Computed values

* Ti$_2$Ag (space group I4/mmm), uniaxial strain ε = -1.5% along [110]: PET-OMat-S (machine-learned potential) lowest ω$_{opt}$(Γ) (< 0 if imaginary) 119.2 cm⁻¹
* PtPdSe$_4$ (space group P2$_1$/c), pressurized to 2 GPa: HSE03 calculated E$_{gap}$ 0.0 eV